Compound  Method  Result
P63/mmc Zr(0001) on P21/m HfS3(001)  r2SCAN+rVV10  shortest nearest-neighbour distance across the interface 2.45 angstrom; potential step due to the interface dipole -0.174 eV
Fd-3m LaRh2 (111)/F-43m InSb (111)A  r2SCAN+rVV10  shortest nearest-neighbour distance across the interface 2.61 angstrom; potential step due to the interface dipole -1.23 eV
Pm-3m YB6 (110)/Pnma GdAlO3 (100)  r2SCAN+rVV10  shortest nearest-neighbour distance across the interface 1.45 angstrom; potential step due to the interface dipole 1.83 eV
P6_3/mmc NiSb (10-11)/R3m RbIO3 (11-20)  r2SCAN+rVV10  shortest nearest-neighbour distance across the interface 1.90 angstrom; potential step due to the interface dipole 0.927 eV
Pm-3n V3Sn (111)/Fm-3m Cs2ZrCl6 (111)  r2SCAN+rVV10  shortest nearest-neighbour distance across the interface 2.38 angstrom; potential step due to the interface dipole 0.560 eV
R-3m Sb (0001)/R-3m Bi2Te3 (0001)  r2SCAN+rVV10  shortest nearest-neighbour distance across the interface 3.58 angstrom; potential step due to the interface dipole -0.0171 eV
Fm-3m Al(111) on P63/mmc LiNbO2(0001)  r2SCAN+rVV10  shortest nearest-neighbour distance across the interface 3.03 angstrom; potential step due to the interface dipole 2.61 eV
C2/m CuAl (001)/R-3m RbLaO2 (0001)  r2SCAN+rVV10  shortest nearest-neighbour distance across the interface 3.23 angstrom; potential step due to the interface dipole 2.67 eV
Fm-3m Co2MnSi (211)/Pnma InSbS3 (001)  r2SCAN+rVV10  shortest nearest-neighbour distance across the interface 2.08 angstrom; potential step due to the interface dipole -1.84 eV
Fm-3m ThN (100)/Fm-3m MgS (100), lattice match 2  r2SCAN+rVV10  shortest nearest-neighbour distance across the interface 2.21 angstrom; potential step due to the interface dipole -0.462 eV
Pm-3n W (100)/I4/mmm SrO2 (001)  r2SCAN+rVV10  shortest nearest-neighbour distance across the interface 1.99 angstrom; potential step due to the interface dipole 1.35 eV
P6_3/mmc CuS (0001)/P-3m1 ZrSe2 (0001)  r2SCAN+rVV10  shortest nearest-neighbour distance across the interface 2.45 angstrom
Fm-3m Pb (100)/Pnma SrH2 (100)  r2SCAN+rVV10  shortest nearest-neighbour distance across the interface 2.14 angstrom; potential step due to the interface dipole 0.475 eV
P6_3/mmc Ti2InN (0001)/P-42_1m BaS3 (100)  r2SCAN+rVV10  shortest nearest-neighbour distance across the interface 2.33 angstrom; potential step due to the interface dipole -0.655 eV
P6/mmm ThNi2 (10-11)/Fdd2 Sr3P4 (010)  r2SCAN+rVV10  shortest nearest-neighbour distance across the interface 2.15 angstrom; potential step due to the interface dipole 0.266 eV
Pnma Cd2GeAs4 (100)/Fd-3m Si (111)  r2SCAN+rVV10  shortest nearest-neighbour distance across the interface 2.37 angstrom